Calculated properties

We ran r2SCAN+rVV10 on rhombohedral TlBiTe2 (R-3m) (for T = 300 K) and found that its lattice thermal conductivity is 1.2 W/(m·K), its lattice thermal conductivity κl in the absence of isotopic disorder is 1.2 W/(m·K), its lattice thermal conductivity at a grain size of 100 nm is 1.1 W/(m·K), its phonon thermal diffusivity is 1.1 mm²/s, its CV per unit volume is 1.18 MJ/(m³ K) and its heat-capacity-weighted anharmonic phonon linewidth as a percentage of frequency is 4.0.